NiSi in Pnma, (201) surface, outer planes as cut: Si/Ni/Ni/Si at depths of 0.0/0.1/0.9/1.0 Å, axes: 5.2 × 3.4 × 5.6 Å / r2SCAN+rVV10//rev-vdW-DF2 (remark: not checked against measurements) / surface energy: 2.57 J/m2
CH2CHCHCCH2 adsorbed on Mo(111) / detailed balance with unit sticking on optB88-vdW//rev-vdW-DF2 (remark: the same calculation in rev-vdW-DF2 missed its lab check on binding energies) / log10 of the desorption rate constant in s⁻¹ (200 °C): -18.6 / log10 of the desorption rate constant in s⁻¹ (300 °C): -12.0 / log10 of the desorption rate constant in s⁻¹ (400 °C): -7.4
O vacancy in the interface region of SiO₂ on Si(001), model 3, at a depth of 2.7 Å in amorphous SiO₂ from interface 1, 2-fold coordinated by Si / HISS (remark: one site in one model; not converged with the cell's size; the same calculation in HSE06 missed its lab check) / effective correlation energy U (charge +1): -3.23 eV
a-InGaZnO (In:Ga:Zn = 1:1:2), O atom (bonded to 1 Ga and 3 Zn; 3.43 Å from the defect) at an O vacancy (charge 0; the missing O was bonded to 1 In, 1 Ga and 2 Zn; nearest metals Ga at 1.7 Å, Zn at 1.7 Å, In at 1.8 Å, Zn at 2.3 Å and In at 3.4 Å) / HSE06 on r2SCAN geometries (remark: such values missed their lab check; a learned potential made the glass; the sign means little, as η is near 1) / quadrupole coupling C_Q of ¹⁷O: 1.61 MHz
gaseous [InH2(SH)]2 / PBE0-D3(BJ) / dipole moment: 1.31 D / HOMO energy: -7.86 eV / calculated HOMO-LUMO gap: 6.91 eV / zero-point energy: 118.2 kJ/mol / standard entropy at 298 K: 401 J/(mol K) / harmonic wavenumber of the strongest infrared band: 1865 cm-1
the reaction SiI4* → SiI3* + I* on Si-terminated TiSi(210) (axes b < c < a) / rev-vdW-DF2 (remark: not checked against measurements; an adsorbate has partly split) / reaction energy (each species adsorbed separately): -0.25 eV
Cu3AsS4 in P-43m / r²SCAN / lattice constant a: 5.260 Å
tetragonal (P42/nmc) ZrO2 with La on 3.12% of the cation sites, Ga on 3.12% of the cation sites and compensating vacancies on 1.56% of the O sites, stress-free, one quasi-random Zr30LaGaO63 cell / LDA (remark: not checked against measurements) / shortest edge of the pseudocubic cell: 5.058 Å / middle edge of the pseudocubic cell: 5.066 Å / longest edge of the pseudocubic cell: 5.078 Å
Sc₃OsC₄ in Immm, r2SCAN-relaxed structure, a < b < c / HSE06 + Boltzmann transport with a constant mean free path (remark: the same calculation in r2SCAN missed its lab check; the mean Hall coefficient's sign depends on the scattering that is assumed; so anisotropic that a polycrystal's value can lie far from the mean) / ordinary weak-field Hall coefficient at 295 K (negative if electron-like) (field along a): -3.51 ×10⁻¹⁰ m³/C / ordinary weak-field Hall coefficient at 295 K (negative if electron-like) (field along b): 5.96 ×10⁻¹⁰ m³/C / ordinary weak-field Hall coefficient at 295 K (negative if electron-like) (field along c): -3.01 ×10⁻¹⁰ m³/C / ordinary weak-field Hall coefficient at 295 K (negative if electron-like) (averaged over directions): -0.189 ×10⁻¹⁰ m³/C
4H-silicon carbide in P6₃mc, W interstitial (Wᵢ), N↑ − N↓ equivalent to 0 μB at q = +2 and 1 μB at q = +1 / HSE06 (remark: such values missed their lab check) / emission width at 0 K (electron capture at charge +2): 0.29 eV / emission width at 0 K (hole capture at charge +1): 0.29 eV
gas-phase reaction Mo(iBu)Cl5 → MoCl5 + iBu / a collision-limit estimate on ωB97M(2)//PBE0-D3(BJ) (remark: not checked against measurements) / log10 of an upper bound on the high-pressure rate constant in s⁻¹ (200 °C): 11.3 / log10 of an upper bound on the high-pressure rate constant in s⁻¹ (300 °C): 12.9
gaseous WCl5(NH2)⁻, doublet, anion of: amidopentachlorotungsten / ωB97X-D3(BJ) / shortest W-Cl distance (center to ligand): 2.338 Å / longest W-Cl distance (center to ligand): 2.410 Å / W-N distance: 1.926 Å / smallest Cl-W-Cl angle: 86 degrees / largest Cl-W-Cl angle: 173 degrees / smallest Cl-W-N angle: 86 degrees
OH-functionalized amorphous SiO₂ at 4.1 OH/nm², etch step (*O)3SiF + PF3(g) → (*O)2SiF2 + *OPF2 (PF3 breaking the Si-O back bond), at the Si atom initially bonded to one F (1.58 Å) and three O (1.60, 1.61, 1.63 Å), 1.63 Å bond cleaved, 1.45 nm² surface cell / HSE06-D3(BJ)//r2SCAN+rVV10 (remark: r2SCAN+rVV10 missed its lab check on barriers; one patch of a glass that a learned potential made; one site of one small amorphous model; the reference surface relaxed to a lower form; the surface is metastable, as it has a lower form) / activation barrier (from the adsorbed state): 2.17 eV / transition-state energy (relative to the separated reactants): 1.73 eV / reverse barrier: 3.03 eV / overall barrier (largest rise from any state to a later one): 2.17 eV
H-passivated Si(100)-(2×1), each dimer atom bonded to one H, reaction Si-H* + SiMe3(NMe2) → Si-SiMe3* + HNMe2 (ligand exchange on a hydrogen-ended surface), periodic surface cell, 1.18 nm² / rev-vdW-DF2//r2SCAN+rVV10 (remark: not checked against measurements) / adsorption energy before reaction (negative if bound): -0.45 eV / reaction energy (from the separated reactants to the separated products): 0.04 eV / reaction energy (from the separated reactants to the adsorbed products, before desorption): -0.25 eV / desorption energy of the gaseous product: 0.29 eV
a-HfO₂ with an OH site density of 6.7 sites/nm², bis(cyclopentadienyl)dimethylhafnium adsorbed on a full inhibitor layer of acetylacetone (enol) (bound by Hacac + OH* → C5H7O2* + H2O; 3.3 per nm²), less one molecule per cell,, 1.19 nm² slab cell, gas phase at 10 Pa / transition-state theory on rev-vdW-DF2//r2SCAN+rVV10 (remark: not checked against measurements; one patch of a glass that a learned potential made; with estimated vibrations) / log10 of the equilibrium fractional coverage by the intact molecule, ignoring reactions (250 °C): -9.6
amorphous SiOCN network in which 11% of the atoms are hydrogen (simulation cell Si₄₀O₄₀N₁₈C₁₀H₁₄), reaction Si-O + NH3 → Si-NH2 + H-O of one molecule with one Si-O bond, at one typical 1.64 Å bond of the attacked SiO4 unit, leaving O shared by 2 Si with a bond angle of 114°, transition-state values / r2SCAN+rVV10 (remark: the glass is a bond-switching model; the search may have missed a lower form) / imaginary wavenumber with the rest of the glass held still: 402 cm-1 / distance from the attacked Si to the leaving O: 2.56 Å / distance from the attacked Si to the molecule's N: 1.80 Å / distance from the molecule's N to the transferred H: 1.26 Å / distance from the leaving O to the transferred H: 1.15 Å
gaseous BiMe2, name: dimethylbismuth / B2GP-PLYP-D3(BJ)//ωB97X-D3(BJ) (remark: not checked against measurements) / vertical ionization energy: 7.16 eV / vertical electron affinity: 0.74 eV / adiabatic electron affinity: 0.86 eV / anion vertical detachment energy: 0.83 eV
Ti in place of one Si atom in the top plane of the Si-terminated MnP-type RhSi(011) surface, crystal axes b, a, c in order of increasing length / r2SCAN+rVV10 on rescaled rev-vdW-DF2 geometries (remark: the same calculation in rev-vdW-DF2 missed its lab check on pure metals) / substitution energy (Ti taken from solid Ti, Si returned to solid Si): 0.68 eV / segregation energy (from the like site 4.2 Å deep, negative if this site is favored): -0.45 eV
niobium (Nb) in Im3̄m, impurity-diffusion jump of one silver atom into a neighboring niobium vacancy, jump vector (0.5, 0.5, 0.5) in fractional coordinates, jump length 2.86 Å / RPBE + a wind-force scattering model (remark: the same calculation in r2SCAN missed its lab check; its sign is often wrong in transition metals) / electron-wind coefficient K, the wind's effective charge times the resistivity (negative if pushed along the electron flow) (current along the jump): 35 μΩ cm
niobium disilicide (NbSi₂) in P6₂22, 0.2 atomic percent excess niobium / r2SCAN + dilute-defect thermodynamics (remark: this method missed its lab check on diffusion in compounds; a lower path may exist) / effective activation energy at 300 °C of diffusion by the Nb vacancy, formation plus migration (along c): 9.35 eV / effective activation energy at 300 °C of diffusion by the Si antisite-vacancy pair, formation plus migration (along c): 14.98 eV / effective activation energy at 300 °C of diffusion by the divacancy, formation plus migration (along c): 8.23 eV
the gas-phase silylation AlH(CH3)2 + SiH2Cl2 → AlH(SiHCl2)(CH3) + CH4 / PW6B95-D3(BJ)//ωB97X-D3(BJ) (remark: not checked against measurements) / activation enthalpy at 298 K (from separated reactants, singlet path): 115.2 kJ/mol
an isolated pair of neutral Si and Cd atoms, lowest electronic state found, relative to the separate atoms / scalar-relativistic CCSD(T) (remark: not checked against measurements) / interaction energy (1.8 Å apart): 3.450 eV / interaction energy (2 Å apart): 0.964 eV / interaction energy (2.2 Å apart): -0.134 eV / interaction energy (2.4 Å apart): -0.534 eV
the gas-phase dissociative electron attachment e⁻ + SiH2(CF3) → SiH(CF3)⁻ + H / CCSD(T)//ωB97X-D3(BJ) (remark: not checked against measurements) / thermochemical threshold energy at 0 K: 1.06 eV
Al(CH₃)₃(ads) on RuAl(100) (Al-term., 6.5 CH₃/nm² preadsorbed), cell cross-section 1.07 nm^2 / r2SCAN+rVV10//rev-vdW-DF2 (remark: the same calculation in rev-vdW-DF2 missed its lab check on clean surfaces) / adsorption energy (negative if bound): -0.60 eV
gas-phase reaction InMe2(NiPr2) → InMe2(NHiPr) + propene / PBE0-D3(BJ) (remark: not checked against measurements) / reaction enthalpy at 298 K: 73.5 kJ/mol / reaction entropy at 298 K and 1 bar: 195 J/(mol K)
gas-phase reaction e + TaCl₅(AsH₃) → AsH₃⁺ + TaCl₅ + 2e / r2SCAN-D4//ωB97X-D3(BJ) (remark: not checked against measurements) / thermochemical threshold energy at 0 K: 10.14 eV
the reaction Ta((CH3)3CN)(N(CH3)2)2(NH)* → Ta((CH3)3CN)(HN(CH3)2)(N(CH3)2)N* on N-terminated ε-TaN(10-11) / harmonic transition-state theory on r2SCAN+rVV10//rev-vdW-DF2 (remark: the same calculation in rev-vdW-DF2 missed its lab check on barriers) / log10 of the forward rate constant in s⁻¹ (200 °C): 1.7 / log10 of the forward rate constant in s⁻¹ (300 °C): 3.8 / log10 of the forward rate constant in s⁻¹ (400 °C): 5.3 / log10 of the backward rate constant in s⁻¹ (300 °C): 4.0
w-AlN with 6.25% Zr and 2.08% compensating vacancies on the cation sublattice, (0001) epitaxial film, +1% biaxial strain, alloy modeled by one Al₄₄Zr₃N₄₈ SQS / HSE06 on r2SCAN+rVV10 geometries (remark: this method missed its lab check) / calculated band gap (counting any defect levels): 3.73 eV
free pair of neutral oxygen and ruthenium atoms, lowest state found, V(r)/(Z_1Z_2e²/4πε_0r) / scalar-relativistic r2SCAN (remark: not checked against measurements) / screening function (0.45 Å apart): 0.0849 / screening function (0.5 Å apart): 0.0699 / screening function (0.6 Å apart): 0.0457 / screening function (0.7 Å apart): 0.0287 / screening function (0.8 Å apart): 0.0178 / screening function (0.9 Å apart): 0.0109
lanthanum substituted for molybdenum in a stack of amorphous SiO₂ sandwiched between Mo(110) electrodes with 1.8 extra oxygen atoms per square nanometer, site coordinated to 6 Mo and 2 O, 1.6 Å from the electrode's surface plane at interface 1, 8.9×10¹³ cm⁻² / LAK (remark: one site in one model; the defect moves or rebonds away from this site; includes a wider rearrangement of the stack; not checked against measurements) / formation energy at the electrode's Fermi level (against double hcp La and bcc Mo): -1.90 eV
gaseous HfH3, name: hafnium trihydride / ωB97M-V//ωB97X-D3(BJ) (remark: a ground state's spin is unsure) / Hf 5d share of the extra electron's orbital in the relaxed anion: 68 % / Hf 6s share of the extra electron's orbital in the relaxed anion: 24 % / share of the extra electron's orbital in the relaxed anion that lies outside the free atoms' occupied shells: 6 % / root-mean-square radius of the extra electron's orbital in the relaxed anion: 2.2 Å
ZrCp(NMe2)3 adsorbed on Ir(111), with a quarter layer of O in fcc hollows (2×2), coverage 0.98 × 10¹⁴ cm⁻², molecular state / vdW-DF2 / shortest bond from adsorbate H to surface Ir: 2.00 Å